Compound & Space group & System & Method & Result \\
\hline
Si₃As₄ & P-43m & - & DFT-LDA & a-axis lattice constant 5.253 Å \\
ZnS & Cm & - & DFT (PBE) & a-axis lattice constant 6.666 Å; unit-cell edge length b 3.849 Å; unit-cell edge length c 15.89 Å \\
ordered Sc₀.₂₅Ga₀.₂₅Al₀.₅N & Pm & substitutional cadmium on the aluminum site (site 2 of 2), sublattice concentration 1/8 & DFT (PBEsol) & a-axis lattice constant 5.086 Å; unit-cell edge length b 3.259 Å; unit-cell edge length c 5.716 Å; average nearest-neighbor distance at the 4-coordinate dopant site 2.220 Å; change in cell volume per atom 2.392 % \\
ordered In₀.₅Al₁.₅O₃ & R3 & substitutional mercury on the aluminum site (site 2 of 3), sublattice concentration 1/12 & DFT (PBE) & a-axis lattice constant 5.070 Å; unit-cell edge length c 13.49 Å; average nearest-neighbor distance at the 6-coordinate dopant site 2.264 Å; change in cell volume per atom 2.890 % \\
Al₃NO₃ & R-3m & - & DFT (PBEsol) & a-axis lattice constant 5.635 Å; unit-cell edge length c 14.01 Å \\
W₂MoSi₆ & Immm & - & DFT (PBE) & a-axis lattice constant 3.225 Å; unit-cell edge length b 7.868 Å; unit-cell edge length c 9.682 Å; ρ_calc 8.545 g/cc; mean distance to the closest neighbouring atom 2.608 Å; minimum distance between any two atoms 2.597 Å \\
Ga2PAs & R3m & In substituting for Ga (next to 4 As), 1 in 16 & DFT (PBEsol) & a-axis lattice constant 3.943 Å; unit-cell edge length c 38.63 Å; average nearest-neighbor distance at the 4-coordinate dopant site 2.554 Å; change in cell volume per atom 1.537 % \\
OsO₃ & Pm-3m & substitutional hydrogen on the oxygen site, sublattice concentration 1/24 & DFT (PBE) & a-axis lattice constant 3.755 Å; average nearest-neighbor distance at the 2-coordinate dopant site 1.906 Å; change in cell volume per atom -0.214 % \\